DFT results

GGA-PBEsol run on Hf3Nb2C3N2 in I4/mmm finished: lowest ω_opt(Γ) (< 0 if imaginary) = 97.59 cm^-1
GGA-PBEsol run on Pd2Pt2Sn(1 0 0) surface in C2/m, no. 12, 9.4 Å film finished: DOS within ~0.2 eV of EF = 0.723 states/eV per atom
optB86b-vdW run on Au2NiZn in P4/mmm, no. 123, neutral nitrogen interstitial defect, 32-atom cell, from the pure elements (remark: doubtful: it includes the strain energy of another functional's geometry) finished: defect formation enthalpy ΔHf = 1.88 eV
LDA run on MgS5Te3Zn7 in Cm, no. 8, mercury incorporated on the zinc sublattice (site 4 of 7), 1 in 14 finished: substitution energy = 1.25 eV